When an antimony atom occupying a tin lattice site in ordered Mg₀.₅Cd₁.₅SnO₄ [#44] (on 1 of 4 sublattice sites) is calculated with HSE06 (remark: doubtful: it includes the strain energy of another functional's geometry), the substitutional energy is 1.61 eV.